| Formula | Symmetry | System | Method | Remark | Result |
|---|---|---|---|---|---|
| hafnium zirconate (HfZrO4) | Pc | Hf-site Mg, net magnetization 1 μB (q = -1), 0 μB (q = -2) | r2SCAN | one charge is never the lowest (negative U); from an extrapolated curve; such barriers missed their lab check, and real ones can be far lower | Marcus capture barrier (electron capture at charge -1) 2.35 eV |
| beta-gallium sesquioxide | - | Ga self-interstitial, net magnetization 0 μB (q = +3), 1 μB (q = +2) | r2SCAN | one charge is never the lowest (negative U); the host also self-traps holes; from an extrapolated curve; such barriers missed their lab check, and real ones can be far lower | Marcus capture barrier (hole capture at charge +2) 0.38 eV |
| elemental silicon (Si) | - | substitutional Se impurity next to a substitutional Se impurity, net magnetization 1 μB (q = +1), 0 μB (q = 0) | DD-r²SCAN | such barriers missed their lab check, and real ones can be far lower | Marcus capture barrier (electron capture at charge +1) 0.52 eV |
| aluminium nitride (AlN) | - | C in an interstitial position, total magnetization (μB): 0 for q = +2, 1 for q = +1, metastable minimum for q = +2 | HISS | other motions may carry the capture; the carrier changes its orbital on the way; one vibration describes it poorly; such barriers missed their lab check, and real ones can be far lower | Marcus capture barrier (electron capture at charge +2) 0.97 eV |
| gallium mononitride (GaN) | - | N-site vacancy next to Ga-site Sn, net magnetization 0 μB (q = +2), 1 μB (q = +1) | HISS | such barriers missed their lab check, and real ones can be far lower | Marcus capture barrier (electron capture at charge +2) 0.03 eV; classical capture barrier from the configuration-coordinate curves (hole capture at charge +1) 2.17 eV; Marcus capture barrier (hole capture at charge +1) 1.68 eV |
| InGaZnO4 | P2/m | interstitial N, with its cations ordered, net spin 0 μB at charge +3 and 1 μB at charge +2 | r2SCAN | a lower electronic state was found; an unsure charge correction; such barriers missed their lab check, and real ones can be far lower | Marcus capture barrier (electron capture at charge +3) 0.09 eV; classical capture barrier from the configuration-coordinate curves (hole capture at charge +2) 0.29 eV; Marcus capture barrier (hole capture at charge +2) 0.27 eV |
| monoclinic hafnium(IV) oxide | P21/c | Mo in an interstitial position, total magnetization (μB): 1 for q = +3, 2 for q = +2, metastable minimum for q = +2 | HISS | a lower electronic state was found; the host also self-traps holes; such barriers missed their lab check, and real ones can be far lower | Marcus capture barrier (hole capture at charge +2) 0.78 eV |
| alpha-aluminum(III) oxide | - | Al-site Hf, net magnetization 0 μB (q = -1), 1 μB (q = -2) | r2SCAN | one charge would lose its carrier to a band; from an extrapolated curve; such barriers missed their lab check, and real ones can be far lower | Marcus capture barrier (electron capture at charge -1) 0.34 eV |
| beta-Si3N4 | P63/m | Zn on Si's site, net spin 2 μB at charge 0 and 1 μB at charge -1 | HISS | such barriers missed their lab check, and real ones can be far lower | Marcus capture barrier (hole capture at charge -1) 0.01 eV |
| α-quartz silicon(IV) oxide | P3221 | Fe in an interstitial position, net magnetization 4 μB (q = 0), 3 μB (q = -1) | r2SCAN | the spin is unsure; the carrier changes its orbital on the way; one vibration describes it poorly; such barriers missed their lab check, and real ones can be far lower | Marcus capture barrier (electron capture at charge 0) 0.01 eV |
| 4H-carborundum | - | Si-site In, at a hexagonal (h) Si lattice site, total spin moment 1 μB in the 0 charge state and 0 μB in the -1 charge state | HISS | such barriers missed their lab check, and real ones can be far lower | Marcus capture barrier (hole capture at charge -1) 0.02 eV |
| monoclinic ZrO2 | P21/c | Li on Zr's site, net spin 1 μB at charge -2 and 0 μB at charge -3 | DD-r²SCAN | one charge is never the lowest (negative U); from an extrapolated curve; such barriers missed their lab check, and real ones can be far lower | Marcus capture barrier (electron capture at charge -2) 1.26 eV |
| bixbyite diindium trioxide | - | In-site Al, In site with O coordination number 6 and average bond distance 2.18 Å, supercell moment 1 μB for charge +1, 0 μB for charge 0, metastable atomic arrangement for charge +1 | DD-r²SCAN | from an extrapolated curve; such barriers missed their lab check, and real ones can be far lower | Marcus capture barrier (electron capture at charge +1) 0.48 eV |
| cubic diamond (carbon) | - | substitutional Be impurity, net magnetization 2 μB (q = 0), 1 μB (q = -1) | r2SCAN | the spin is unsure; the carrier changes its orbital on the way; other motions may carry the capture; such barriers missed their lab check, and real ones can be far lower | Marcus capture barrier (hole capture at charge -1) 0.52 eV |
| zinc-blende SiGe | F-43m | interstitial Ge, an ordered alloy, net spin 1 μB at charge +1 and 0 μB at charge 0, in a metastable form at charge +1 | HSE06 | one charge is never the lowest (negative U); the same atoms are lower as another defect; one vibration describes it poorly; such barriers missed their lab check, and real ones can be far lower | Marcus capture barrier (electron capture at charge +1) 0.27 eV; classical capture barrier from the configuration-coordinate curves (hole capture at charge 0) 0.04 eV; Marcus capture barrier (hole capture at charge 0) 0.04 eV |